Within r2SCAN+rVV10, a stack of two MgAl$_2$Te$_4$ monolayers (remark: this method failed a lab check: work of separation) is found to have a work of separation of 0.227 J/m².
a cubic TiN(100)/cubic CdSe(100) stack was studied in r2SCAN+rVV10 (remark: this method failed a lab check: work of separation), where its work of separation equals 0.84 J/m².
P41212 Ti5Si4(001) on I4/mcm W5Si3(100) was studied in r2SCAN+rVV10, where its work of separation equals 3.55 J/m², its shortest distance across equals 2.38 Å and its contact potential equals -0.73 eV.
Within r2SCAN+rVV10, a hexagonal LiPd(0001)/cubic TiW(100) [bcc (100)] stack is found to have a work of separation of 4.04 J/m², a shortest distance across of 2.49 Å and a contact potential of 1.42 eV.
Within r2SCAN+rVV10, Fm-3m TiN(100) on F-43m ScNiSb(100) (remark: this method failed a lab check: work of separation) is found to have a work of separation of 1.76 J/m².
Within r2SCAN+rVV10, P-3m1 PtSe2(0001) on R-3m Bi2Te3(0001) (remark: this method failed a lab check: work of separation) is found to have a work of separation of 0.27 J/m².
Fm-3m HfO2(110) on Fm-3m RbI(100) was studied in r2SCAN+rVV10, where its work of separation equals 0.64 J/m², its shortest distance across equals 2.86 Å and its interface dipole equals 0.27 eV.
a tetragonal Ga$_2$AsP(100) [zincblende (110)]/tetragonal CuInS$_2$(110) stack was studied in r2SCAN+rVV10, where its work of separation equals 1.66 J/m², its shortest distance across equals 2.24 Å and its interface dipole equals -0.05 eV.